DFT results

r2SCAN meta-GGA gives hexagonal TiSi<sub>3</sub>O<sub>8</sub> [P-6m2, No. 187] (ordered P-6m2 structure with 30% unlike-atom pairs) (remark: doubtful: it includes the strain energy of another functional's geometry) a total energy with respect to the P3m1 configuration with 50% unlike-atom pairs of 0.250 meV per atom.